Calculated properties

compound; space group; case; functional; remark; result
Mo5 Ni1 P2; I4/mcm; -; r2SCAN+rVV10; -; volume per atom 13.7 Å^3/atom
NaRaP; P63/mmc; (10-11) surface; r²SCAN; perhaps lowered by a distortion; surface formation energy 0.49 J/m²